DFT results

monoclinic HfO$_{2}$ in P2$_{1}$/c, $\mathrm{La_{Hf}}$-$\mathrm{Nb_{Hf}}$ complex, charge -1, spin 1/2, about C1 symmetry, nucleus: O with 1 Nb at 2.04 Å and 2 Hf at 2.07 to 2.12 Å, 2.04 Å from the atom with the most spin
functional: r2SCAN on HSE06 geometries
net spin within the atom's Voronoi cell: 0.033 electrons

4H-SiC, $\mathrm{Mg_{Si}}$-$\mathrm{O_{C}}$ complex, 4H polytype, charge +1, spin 1/2, on the hexagonal site of C and the quasi-cubic site of Si, about C1 symmetry, nucleus: Si with 4 C at 1.86 to 1.90 Å, 1.86 Å from the atom with the most spin
functional: hybrid DFT (HSE06)
net spin within the atom's Voronoi cell: 0.007 electrons
spin-up minus spin-down s occupation in the atom's PAW sphere: -0.003 electrons
PAW-sphere p spin population of the atom: -0.005 electrons
d-projected spin magnetization within the atom's PAW sphere: 0.010 electrons